Crystal; Symmetry; Case; Theory; Remark; Result
Sb₂SiO₅; No. 44; -; PBE+D3(BJ); -; m_h* (harmonic average over directions) 2.286 m_e
Lu₃GaO₆; No. 146; -; GGA-PBE; doubtful; m_h* (harmonic average over directions) 1.141 m_e
Ti₂ThO₆; No. 15; under uniaxial strain of +1% in the [010] direction, other dimensions fixed; GGA-PBEsol; doubtful; m_h* (harmonic average over directions) 2.250 m_e
PtSnS₂Se₂; -; nanosheet, ΔL/L_0 = +2% along the in-plane direction orthogonal to a shortest lattice vector, other dimensions clamped; rev-vdW-DF2; -; "m_h* (harmonic average over directions) 0.431 m_e; ΔE vs. the undeformed cell 3.581 meV/atom; uniaxial stress (tension positive) 1.426 N/m"
ordered Zr₀.₅Hf₀.₅O₂; No. 14; -; GGA-PBEsol; doubtful; m_h* (harmonic average over directions) 2.112 m_e
Mg4As2O9; P-3; at 6 GPa; GGA-PBE; doubtful; m_h* (harmonic average over directions) 2.357 m_e
GeSiN₂O; No. 4; +1.5% (100) biaxial strain, out-of-plane dimension fixed; revPBE+D3(BJ)-ATM; -; "m_h* (harmonic average over directions) 1.991 m_e; ΔE vs. the undeformed cell 4.026 meV/atom; mean in-plane stress σ_∥ (positive = tensile) 3.386 GPa"
ordered K₀.₅Li₀.₅O₄I; No. 166; -; GLLB-SC; doubtful; m_h* (harmonic average over directions) 3.382 m_e
ordered Ti₁.₅Hf₁.₅N₄; No. 44; -; GGA-PBE; -; m_h* (harmonic average over directions) 0.718 m_e
SrAl6ZrO12; C2; -3% biaxial strain in the (100) plane; GGA-PBE; -; "m_h* (harmonic average over directions) 2.217 m_e; ΔE vs. the undeformed cell 14.08 meV/atom; mean in-plane stress σ_∥ (positive = tensile) -6.090 GPa"
rocksalt SrSe; No. 225; biaxially strained by +2% in the (001) plane; WC; -; m_h* (harmonic average over directions) 0.411 m_e
ordered Ba₀.₅Sr₀.₅Zr₀.₅Hf₀.₅O₃; No. 47; -; rVV10+U; doubtful; m_h* (harmonic average over directions) 1.302 m_e